a 4-layer stack of MoS2 in AbA BcB CaC AbA stacking, sites lettered from the bottom, anions in capitals
functional: r2SCAN+rVV10
remark: not checked against measurements
fraction of the CBM probability density in layer 1 from the bottom: 100 %
fraction of the CBM probability density in layer 2 from the bottom: 0.00 %
fraction of the CBM probability density in layer 3 from the bottom: 0.00 %
fraction of the CBM probability density in layer 4 from the bottom: 0.00 %

4-layer stack of GaSe in AbbA BccB AbbA BccB stacking, stacking listed bottom to top, anions in uppercase
functional: rev-vdW-DF2 with spin-orbit coupling
remark: not checked against measurements
fraction of the CBM probability density in layer 1 from the bottom: 22 %
fraction of the CBM probability density in layer 2 from the bottom: 29 %
fraction of the CBM probability density in layer 3 from the bottom: 29 %
fraction of the CBM probability density in layer 4 from the bottom: 20 %

4-layer MoSe2 slab with the stacking sequence AbA/BcB/CaC/BcB, stacking listed bottom to top, anions in uppercase
functional: HSE06 on r2SCAN+rVV10 geometries
remark: not checked against measurements
fraction of the CBM probability density in layer 1 from the bottom: 24 %
fraction of the CBM probability density in layer 2 from the bottom: 39 %
fraction of the CBM probability density in layer 3 from the bottom: 26 %
fraction of the CBM probability density in layer 4 from the bottom: 11 %

4-layer WSe2 slab with the stacking sequence AbA BcB CbC BaB, stacking listed bottom to top, anions in uppercase
functional: rev-vdW-DF2 with spin-orbit coupling
remark: not checked against measurements
fraction of the CBM probability density in layer 1 from the bottom: 37 %
fraction of the CBM probability density in layer 2 from the bottom: 46 %
fraction of the CBM probability density in layer 3 from the bottom: 15 %
fraction of the CBM probability density in layer 4 from the bottom: 2 %

a 4-layer stack of WS2 in AbA BcB AbA BcB stacking, sites lettered from the bottom, anions in capitals
functional: r2SCAN+rVV10
remark: not checked against measurements
fraction of the CBM probability density in layer 1 from the bottom: 15 %
fraction of the CBM probability density in layer 2 from the bottom: 29 %
fraction of the CBM probability density in layer 3 from the bottom: 42 %
fraction of the CBM probability density in layer 4 from the bottom: 14 %

4-layer stack of GaS in AbbA BccB AbbA BccB stacking, stacking listed bottom to top, anions in uppercase
functional: rev-vdW-DF2 with spin-orbit coupling
remark: not checked against measurements
fraction of the CBM probability density in layer 1 from the bottom: 20 %
fraction of the CBM probability density in layer 2 from the bottom: 31 %
fraction of the CBM probability density in layer 3 from the bottom: 30 %
fraction of the CBM probability density in layer 4 from the bottom: 18 %